Relaxed structures from a DFT study of S on O's site next to Ti on Hf's site in HfO2 (P21/c); at a 3-fold site of O

They can include metastable forms, forms that only their symmetry keeps from distorting, and reference structures, such as a clean host or a free molecule. Many lattices were held, and may come from another functional. Learned potentials proposed many of the starting structures, and made any amorphous part.

A supercell with the defect (31 Hf, 63 O, 1 S and 1 Ti atoms, charge +4), relaxed in r2SCAN:
96
Lattice="1.7293 0 -10.4475 9.3624 0 5.2101 -5.1136 -10.3633 0.0068" pbc="T T T"
S -0.551 -7.386 -9.624
Hf -2.574 -10.295 -8.824
O -0.89 -6.159 -8.717
O 4.405 -0.724 -8.744
O 1.02 -3.861 -7.951
O 1.24 -9.042 -7.91
O 1.643 -6.497 -7.726
O 1.559 -1.338 -7.732
O -1.661 -9.349 -7.18
O 3.351 -4.282 -7.032
Hf 5.047 -5.37 -6.771
Hf 5.091 -0.179 -6.773
Hf -0.002 -5.387 -6.72
Hf 2.189 -2.792 -6.288
Hf 7.282 -2.837 -6.318
Hf 2.263 -8.042 -6.171
O 3.882 -1.647 -6.059
O 3.976 -6.957 -6.027
O -1.222 -6.854 -6.02
O 0.633 -9.126 -5.331
O 0.623 -3.955 -5.338
O 5.666 -3.912 -5.338
O 5.951 -9.117 -5.236
O 1.128 -6.449 -5.137
O 6.24 -6.427 -5.136
O 6.223 -1.272 -5.139
O 1.114 -1.249 -5.121
O -2.18 -8.679 -4.462
O 8.018 -3.518 -4.452
O 2.911 -3.417 -4.41
O 2.953 -8.641 -4.323
Hf -0.478 -7.563 -4.167
Hf -0.424 -2.412 -4.162
Hf 9.709 -2.414 -4.174
Hf 4.687 -7.553 -4.093
Hf 4.624 -2.322 -4.144
Hf 1.745 -10.21 -3.7
Hf -3.379 -10.146 -3.691
Hf 1.793 -4.979 -3.712
Hf 6.718 -4.904 -3.726
O 3.513 -6.028 -3.442
O 8.605 -0.876 -3.432
O 3.465 -0.818 -3.409
O -1.696 -6.143 -3.324
O 0.189 -9.031 -2.759
O 5.291 -9.048 -2.684
O 0.189 -3.864 -2.731
O 5.258 -3.823 -2.718
O 0.68 -6.516 -2.56
O 5.79 -6.511 -2.512
O 0.715 -1.337 -2.499
O 5.783 -1.333 -2.517
O 7.634 -4.346 -1.884
O 2.472 -4.353 -1.78
O 2.461 -9.568 -1.746
O -2.63 -9.405 -1.738
Hf -0.835 -5.305 -1.586
Hf 4.209 -5.392 -1.513
Hf 4.219 -0.189 -1.535
Hf 9.312 -0.22 -1.513
Hf 1.344 -7.994 -1.25
Hf 6.422 -7.978 -1.087
Hf 1.358 -2.78 -1.106
Hf 6.455 -2.83 -1.113
O 3.058 -6.971 -0.845
O 8.179 -1.766 -0.826
O 3.08 -1.72 -0.838
O -2.203 -6.816 -0.667
O -0.189 -9.087 -0.14
O 4.822 -9.103 -0.084
O -0.232 -3.905 -0.118
O 4.869 -3.917 -0.113
O 0.317 -6.37 0.022
O 5.336 -6.433 0.102
O 0.22 -1.292 0.117
O 5.396 -1.276 0.09
O 7.211 -3.491 0.779
O 2.062 -3.352 0.827
O 1.84 -8.475 0.962
Hf 3.768 -7.524 1.058
Hf 3.813 -2.367 1.056
Ti 0.053 -7.723 1.306
Hf 6.008 -4.957 1.509
Hf 0.915 -4.826 1.504
Hf 6.078 -0.006 1.573
O 2.582 -5.999 1.761
O 7.825 -0.861 1.79
O 4.369 -9.02 2.5
O 4.438 -3.846 2.496
O 4.868 -6.507 2.663
O 4.922 -1.345 2.701
O 6.756 -4.332 3.401
O 1.688 -9.58 3.524
Hf 8.51 -0.263 3.738
Hf 5.42 -7.961 3.987
O 7.294 -1.776 4.375

A supercell with the defect (31 Hf, 63 O, 1 S and 1 Ti atoms, charge +4), relaxed in HSE06:
96
Lattice="1.7293 0 -10.4475 9.3624 0 5.2101 -5.1136 -10.3633 0.0068" pbc="T T T"
S -0.553 -7.375 -9.63
Hf -2.579 -10.303 -8.814
O -0.899 -6.171 -8.712
O 4.389 -0.75 -8.717
O 1.031 -3.865 -7.958
O 1.251 -9.044 -7.922
O 1.638 -6.506 -7.739
O 1.551 -1.335 -7.721
O -1.658 -9.342 -7.19
O 3.363 -4.264 -7.05
Hf 5.043 -5.37 -6.771
Hf 5.083 -0.18 -6.77
Hf -0.003 -5.386 -6.723
Hf 2.196 -2.792 -6.286
Hf 7.287 -2.839 -6.318
Hf 2.271 -8.047 -6.173
O 3.966 -6.94 -6.01
O -1.229 -6.841 -6.009
O 3.873 -1.632 -6.037
O 0.646 -9.125 -5.34
O 0.633 -3.954 -5.348
O 5.678 -3.913 -5.343
O 5.97 -9.12 -5.237
O 1.121 -6.451 -5.14
O 6.231 -6.431 -5.128
O 1.104 -1.252 -5.111
O 6.213 -1.275 -5.13
O -2.17 -8.691 -4.477
O 8.027 -3.533 -4.47
O 2.923 -3.432 -4.427
O 2.967 -8.658 -4.342
Hf -0.481 -7.561 -4.17
Hf -0.427 -2.415 -4.163
Hf 9.703 -2.418 -4.174
Hf 4.685 -7.551 -4.091
Hf 4.622 -2.32 -4.142
Hf 1.751 -10.211 -3.699
Hf -3.373 -10.146 -3.69
Hf 1.799 -4.981 -3.715
Hf 6.723 -4.903 -3.728
O 3.502 -6.045 -3.425
O 8.596 -0.896 -3.411
O 3.457 -0.83 -3.393
O -1.699 -6.152 -3.313
O 0.202 -9.03 -2.767
O 5.297 -9.049 -2.685
O 0.2 -3.869 -2.739
O 5.27 -3.823 -2.724
O 0.676 -6.513 -2.56
O 5.779 -6.508 -2.506
O 0.71 -1.335 -2.49
O 5.775 -1.328 -2.509
O 7.645 -4.334 -1.899
O 2.472 -9.551 -1.76
O -2.622 -9.391 -1.752
O 2.485 -4.335 -1.8
Hf -0.833 -5.3 -1.592
Hf 4.206 -5.393 -1.513
Hf 4.218 -0.186 -1.535
Hf 9.308 -0.22 -1.509
Hf 1.347 -7.991 -1.254
Hf 6.427 -7.979 -1.086
Hf 1.367 -2.779 -1.105
Hf 6.46 -2.83 -1.111
O 3.05 -6.958 -0.829
O 3.072 -1.7 -0.818
O 8.167 -1.747 -0.804
O -2.214 -6.796 -0.655
O -0.186 -9.075 -0.153
O 4.83 -9.102 -0.085
O -0.218 -3.904 -0.126
O 4.881 -3.915 -0.12
O 0.312 -6.375 0.025
O 5.327 -6.435 0.109
O 0.207 -1.296 0.127
O 5.389 -1.273 0.101
O 7.223 -3.509 0.759
O 2.078 -3.372 0.806
O 1.831 -8.476 0.959
Hf 3.764 -7.52 1.059
Hf 3.812 -2.365 1.056
Ti 0.05 -7.728 1.297
Hf 6.015 -4.957 1.509
Hf 0.921 -4.826 1.502
Hf 6.084 -0.011 1.585
O 2.577 -6.008 1.776
O 7.814 -0.886 1.815
O 4.38 -9.019 2.498
O 4.452 -3.847 2.492
O 4.858 -6.507 2.671
O 4.916 -1.34 2.71
O 6.772 -4.312 3.381
O 1.702 -9.57 3.513
Hf 8.509 -0.268 3.742
Hf 5.423 -7.961 3.985
O 7.284 -1.763 4.396

A supercell with the defect (31 Hf, 63 O, 1 S and 1 Ti atoms, charge +4), relaxed in PBEsol:
96
Lattice="1.7293 0 -10.4475 9.3624 0 5.2101 -5.1136 -10.3633 0.0068" pbc="T T T"
S -0.535 -7.392 -9.628
Hf -2.577 -10.294 -8.823
O -0.891 -6.162 -8.712
O 4.401 -0.731 -8.738
O 1.237 -9.037 -7.911
O 1.021 -3.857 -7.948
O 1.639 -6.492 -7.72
O 1.556 -1.338 -7.735
O -1.66 -9.352 -7.179
O 3.357 -4.278 -7.036
Hf 5.049 -5.377 -6.77
Hf 5.091 -0.186 -6.771
Hf 0 -5.393 -6.72
Hf 2.186 -2.797 -6.288
Hf 7.279 -2.842 -6.318
Hf 2.261 -8.047 -6.169
O 3.879 -1.647 -6.055
O 3.971 -6.953 -6.02
O -1.224 -6.857 -6.019
O 0.633 -9.128 -5.327
O 0.623 -3.956 -5.336
O 5.667 -3.915 -5.338
O 5.948 -9.12 -5.236
O 1.125 -6.449 -5.136
O 6.243 -6.431 -5.137
O 6.221 -1.273 -5.141
O 1.113 -1.247 -5.122
O -2.179 -8.677 -4.46
O 8.02 -3.519 -4.454
O 2.915 -3.421 -4.414
O 2.959 -8.647 -4.326
Hf -0.478 -7.557 -4.165
Hf -0.423 -2.406 -4.162
Hf 9.709 -2.408 -4.174
Hf 4.689 -7.551 -4.092
Hf 4.627 -2.319 -4.144
Hf 1.74 -10.205 -3.7
Hf -3.38 -10.141 -3.69
Hf 1.791 -4.975 -3.712
Hf 6.72 -4.905 -3.728
O 3.509 -6.032 -3.438
O 8.601 -0.876 -3.429
O 3.462 -0.819 -3.407
O -1.696 -6.137 -3.328
O 0.186 -9.031 -2.755
O 5.293 -9.047 -2.683
O 0.191 -3.862 -2.73
O 5.259 -3.823 -2.718
O 0.678 -6.517 -2.56
O 5.789 -6.511 -2.512
O 0.711 -1.337 -2.502
O 5.782 -1.333 -2.517
O 7.636 -4.348 -1.886
O 2.464 -9.565 -1.751
O 2.474 -4.351 -1.785
O -2.629 -9.407 -1.741
Hf -0.832 -5.307 -1.588
Hf 4.21 -5.398 -1.514
Hf 4.22 -0.193 -1.533
Hf 9.314 -0.223 -1.513
Hf 1.339 -7.999 -1.245
Hf 6.422 -7.983 -1.087
Hf 1.354 -2.785 -1.107
Hf 6.454 -2.836 -1.115
O 3.053 -6.968 -0.84
O 8.177 -1.764 -0.825
O 3.073 -1.718 -0.835
O -2.198 -6.816 -0.678
O -0.188 -9.09 -0.131
O 4.824 -9.103 -0.084
O -0.233 -3.904 -0.117
O 4.869 -3.918 -0.113
O 0.309 -6.368 0.02
O 5.336 -6.432 0.101
O 0.219 -1.294 0.115
O 5.392 -1.277 0.085
O 7.212 -3.488 0.776
O 2.067 -3.357 0.821
O 1.846 -8.478 0.951
Hf 3.773 -7.52 1.058
Hf 3.813 -2.364 1.055
Ti 0.077 -7.714 1.315
Hf 6.006 -4.95 1.507
Hf 0.911 -4.821 1.505
Hf 6.07 -0.002 1.568
O 2.57 -6.01 1.769
O 7.821 -0.859 1.79
O 4.368 -9.019 2.499
O 4.438 -3.846 2.496
O 4.866 -6.506 2.661
O 4.92 -1.344 2.7
O 6.758 -4.328 3.398
O 1.687 -9.574 3.514
Hf 8.509 -0.265 3.736
Hf 5.421 -7.964 3.99
O 7.289 -1.772 4.378

A supercell with the defect (31 Hf, 63 O, 1 S and 1 Ti atoms, charge +4), relaxed in RPBE:
96
Lattice="1.7293 0 -10.4475 9.3624 0 5.2101 -5.1136 -10.3633 0.0068" pbc="T T T"
S -0.55 -7.416 -9.618
Hf -2.558 -10.282 -8.838
O -0.878 -6.156 -8.728
O 1.219 -9.029 -7.902
O 1.002 -3.853 -7.943
O 1.652 -6.487 -7.718
O 1.577 -1.338 -7.748
O -1.661 -9.353 -7.171
O 3.327 -4.319 -6.996
Hf 5.05 -5.373 -6.771
Hf 5.097 -0.177 -6.78
Hf -0.002 -5.389 -6.718
Hf 2.181 -2.79 -6.291
Hf 7.278 -2.838 -6.316
Hf 2.258 -8.037 -6.166
O 4.004 -6.998 -6.062
O 3.896 -1.669 -6.097
O -1.212 -6.871 -6.034
O 0.616 -9.129 -5.323
O 0.608 -3.958 -5.327
O 5.648 -3.915 -5.332
O 5.932 -9.114 -5.231
O 6.235 -1.269 -5.15
O 1.139 -6.444 -5.14
O 6.256 -6.425 -5.142
O 1.127 -1.24 -5.134
O -2.197 -8.657 -4.435
O 8.003 -3.492 -4.422
O 2.886 -3.382 -4.379
O 2.924 -8.6 -4.285
Hf -0.477 -7.562 -4.164
Hf -0.423 -2.407 -4.163
Hf 9.714 -2.407 -4.176
Hf 4.688 -7.554 -4.093
Hf 4.624 -2.321 -4.147
Hf 1.738 -10.209 -3.702
Hf -3.385 -10.146 -3.691
Hf 1.788 -4.976 -3.71
Hf 6.714 -4.906 -3.723
O 3.537 -5.988 -3.479
O 8.626 -0.836 -3.471
O 3.481 -0.791 -3.437
O -1.688 -6.123 -3.344
O 0.169 -9.031 -2.747
O 5.286 -9.044 -2.682
O 0.171 -3.859 -2.722
O 5.241 -3.819 -2.711
O 0.687 -6.521 -2.565
O 5.8 -6.514 -2.516
O 0.722 -1.343 -2.511
O 5.794 -1.339 -2.527
O 7.616 -4.369 -1.859
O 2.436 -9.604 -1.715
O -2.65 -9.437 -1.707
O 2.444 -4.389 -1.743
Hf -0.84 -5.312 -1.58
Hf 4.209 -5.39 -1.514
Hf 4.216 -0.191 -1.533
Hf 9.317 -0.218 -1.52
Hf 1.341 -8 -1.246
Hf 6.419 -7.978 -1.086
Hf 1.348 -2.781 -1.107
Hf 6.453 -2.828 -1.116
O 3.077 -7.001 -0.877
O 3.097 -1.76 -0.875
O 8.206 -1.801 -0.866
O -2.181 -6.861 -0.684
O -0.203 -9.092 -0.121
O 4.812 -9.105 -0.082
O -0.249 -3.909 -0.109
O 4.852 -3.918 -0.105
O 0.32 -6.366 0.018
O 5.348 -6.427 0.094
O 0.234 -1.283 0.101
O 5.405 -1.271 0.073
O 7.188 -3.453 0.813
O 2.03 -3.304 0.871
O 1.845 -8.468 0.978
Hf 3.774 -7.524 1.053
Hf 3.811 -2.365 1.053
Ti 0.057 -7.717 1.314
Hf 6.002 -4.953 1.511
Hf 0.909 -4.823 1.507
O 2.714 -0.665 1.649
Hf 6.072 -0.001 1.562
O 2.598 -5.972 1.729
O 7.849 -0.811 1.745
O 4.35 -9.017 2.503
O 4.419 -3.842 2.503
O 4.88 -6.509 2.653
O 4.929 -1.351 2.692
O 6.728 -4.37 3.438
O 1.656 -9.611 3.555
Hf 8.507 -0.257 3.733
Hf 5.415 -7.963 3.99
O 7.315 -1.808 4.336
